Computed values

- RbPaSe2S in P4/mmm: r²SCAN + spin-orbit coupling spin-splitting energy ΔE (VB) 0.00 meV, VB spin-splitting coefficient α 0.00 eV Å, CB spin splitting 0.00 meV, spin-splitting coefficient α_CB 0.00 eV Å